Computed values

amorphous mixed oxide of indium, gallium and zinc in the atomic proportions 1:3:6, O atom (bonded to 3 Zn; 3.79 Å from the defect) at interstitial H (charge +1; as a hydroxyl; nearest metals Zn at 2.2 Å, Zn at 2.4 Å, Ga at 2.4 Å, In at 2.7 Å and Zn at 2.8 Å) by DFT-r2SCAN (remark: such values missed their lab check; a learned potential made the glass) -> NQCC C_Q for ¹⁷O 2.10 MHz, η (EFG) 0.22
Si₂H₆(ads) → SiH₃SiH₂(ads) + H(ads) on Ir(211) at a F precoverage of 12.8 nm⁻², lateral cell area: 1.09 nm² by RPBE//rev-vdW-DF2 (remark: the layer rearranges into a higher form than its reference, and a lower one may exist; the barrier may be too low, as DFT didn't follow the whole path; an earlier saddle may be higher) -> transition-state energy relative to the gas-phase reactant 0.81 eV
4H-SiC, vanadium on the silicon site adjacent to the hydrogen interstitial, at the k site of Si, total magnetic moment 1 μ_B for q = -1 and 2 μ_B for q = -2 by DFT-HSE06 (remark: such values missed their lab check) -> relaxation energy in charge state -1, from the equilibrium geometry of charge state -2 0.35 eV, Huang-Rhys parameter for charge state -1, from the relaxed geometry of charge state -2 4.0, effective harmonic phonon energy of the q = -1 potential energy curve in the -1/-2 configuration coordinate diagram 80 meV, relaxation energy in charge state -2, from the equilibrium geometry of charge state -1 0.35 eV, Huang-Rhys parameter for charge state -2, from the relaxed geometry of charge state -1 4.1, effective harmonic phonon energy of the q = -2 potential energy curve in the -1/-2 configuration coordinate diagram 78 meV
Ge(100)-(2×1), with one H on each dimer atom, surface Ge atom (bonded to 3 Ge, and to Si of the adsorbate; level with the adsorbate-free surface's top heavy atom) beside the adsorbed product of the step Ge-H* + Si2Cl6 → Ge-Si(SiCl3)Cl2* + HCl (SiCl3 = trichlorosilyl), coverage 0.78 per nm² by r2SCAN+rVV10 (remark: the product may have lower forms) -> minimum Ge–Ge bond length 2.45 angstrom, longest Ge–Ge bond length 2.51 angstrom, surface–adsorbate Ge–Si bond length 2.38 angstrom
a shorted capacitor of tetragonal (P4mm) BaTiO3 (001) on SrO-ended SrRuO3(001) and under Ir(001), 17 cation planes thick, ending in TiO2, cubic perovskite SrRuO3 and fcc Ir strained to fit the film, abrupt single-domain model, polarized away from the top interface, reached by spontaneous reversal from the opposite polarity by spin-polarized r2SCAN+rVV10 on geometries relaxed without spin (remark: the same calculation in HSE06 missed its lab check; sensitive to spin; a band edge is near the Fermi level in r2SCAN+rVV10, so carriers may spill into the film) -> Φn (P pointing away from the interface) 0.44 eV, electron SBH at the interface on the head side of the polarization vector 0.05 eV, Schottky barrier for holes ΦBp (P away from the contact) 1.78 eV, hole Schottky barrier height with polarization pointing toward the interface 2.17 eV
α-cristobalite SiO2(101) with 4.9 single silanols per nm², O atom (in CHCoO2; bonded to C and Co; one of 2 alike) of the adsorbed product of the step O-Co(C5H5)* + HCOOH → O-Co(O2CH)* + CpH (earlier: CoCp2 binds at O-H and loses Cp as CpH), coverage 0.61 per nm² by PBEsol ΔSCF on r2SCAN+rVV10 geometries (remark: not checked against measurements; the product may have lower forms) -> O 1s binding energy minus that of O bonded to C in gaseous HCOOH -0.83 eV
diffusion of the interstitial C along the (103)[010] symmetric tilt grain boundary in C11b WSi2 by RPBE (remark: not checked against measurements) -> migration energy along [010] 2.04 eV, migration energy along [3̄01] 2.88 eV, excess migration barrier over bulk for the easiest direction 1.24 eV, migration barrier in the easiest direction minus the bulk's, plus the segregation energy -1.28 eV
amorphous mixed oxide of indium, gallium and zinc in the atomic proportions 1:4:1, In atom (bonded to 5 O; 3.67 Å from the defect) at an O vacancy holding one H (charge +1; as H on metal; the missing O was bonded to 3 Ga; nearest metals Ga at 1.8 Å, Ga at 2.0 Å, Ga at 2.5 Å, Ga at 3.4 Å and In at 3.6 Å) by DFT-r2SCAN (remark: such values missed their lab check, which had only other elements; a learned potential made the glass) -> QCC C_Q for In-115 -304 MHz, η (EFG) 0.41
baddeleyite-type HfO₂, Lu_Hf-Sc_Hf associate, charge -1, spin 1/2, about C1 symmetry, nucleus: Lu with 7 O at 2.14 to 2.33 Å, part of the defect, 2.24 Å from the atom with the most spin by DFT-HSE06 (remark: this charge is never the stable one; the isotropic part lacks core polarization) -> smallest in absolute value of the three ¹⁷⁵Lu principal hyperfine couplings -31.9 MHz, principal ¹⁷⁵Lu hyperfine value (middle in size) -34.9 MHz, principal ¹⁷⁵Lu hyperfine value (largest in size) -37.3 MHz
alpha-Al2O3 (R-3c), Ga on Al's site next to interstitial Cu, charge 0, spin 1/2, about C3 symmetry, nucleus: Cu with 1 Ga at 2.10 Å, 6 O at 2.12 to 2.17 Å and 1 Al at 2.28 Å, part of the defect, 2.1 Å from the atom with the most spin by DFT-HSE06 (remark: transition-metal guests' couplings missed their lab check; this charge is never the stable one; much of the isotropic part may be the PAW potential's error; the orbital term is left out, and may be large) -> ⁶³Cu principal hyperfine coupling constant (smallest in magnitude) 877 MHz, ⁶³Cu principal hyperfine coupling constant (intermediate in magnitude) 877 MHz, ⁶³Cu principal hyperfine coupling constant (largest in magnitude) 1117 MHz, core spin-polarization contribution to A_iso(⁶³Cu) -8.23 MHz
GaN(0001), with OH on three in four of the top Ga atoms and H2O on the rest, etch step *Ga + *OH + HBr(g) → *Ga-Br + H2O(g) (HBr turning OH into H2O), 1.05 nm² cell by r2SCAN+rVV10 (remark: other bonds change too; the polar slab has an unscreened field; the saddle covers only a later part of the step; the saddle may be that of another motion; the surface is metastable, as it has a lower form) -> gallium-bromine distance in the transition-state geometry, for the bond that forms 3.82 angstrom, oxygen-hydrogen distance in the transition-state geometry, for the bond that forms 1.00 angstrom, Br-H separation at the saddle point (bond broken in the reaction) 2.11 angstrom, O-Ga separation at the saddle point (bond broken in the reaction) 1.90 angstrom, lower bound for the TS imaginary mode (magnitude) 43 cm⁻¹
gas-phase OA reaction Rh(C₂H₄)₂(acac) + CH₃OH ⟶ RhH(C₂H₄)₂(CH₃O)(acac), acac: acetylacetonate by transition-state theory with Eckart tunneling on PBE0-D3(BJ)//ωB97X-D3(BJ) (remark: the same calculation in ωB97M-V missed its lab check on rates; may be far slower at low pressure) -> log10 k_HPL at 100 °C (k in cm³/molecule/s) -36.8, log10 k_HPL at 200 °C (k in cm³/molecule/s) -32.1, log10 k_HPL at 300 °C (k in cm³/molecule/s) -29.0, log10 k_HPL at 400 °C (k in cm³/molecule/s) -26.8